Simulation summary

At the r2SCAN level, an In atom (bonded to 5 O; 3.76 Å from the defect) at interstitial H (charge -1; as a hydroxyl; nearest metals In at 2.3 Å, Zn at 2.4 Å, In at 2.5 Å, Zn at 2.5 Å and In at 2.7 Å) in a-InGaZnO (In:Ga:Zn = 4:1:1) (remark: not checked against measurements; a learned potential made the glass; it may ionize in a larger cell; metals trap two of the electrons, and in HSE06 such forms are almost never as stable as charge +1; without the cell's charged background, about 0.2 eV higher per unit of positive charge; with the core hole its sign may differ) shows an initial-state In 1s core-level shift (CLS) from the mean In binding energy in the defect-free film of 0.07 eV and an initial-state In 1s core-level shift (CLS) from the same atom's binding energy in the pristine structure of 0.15 eV.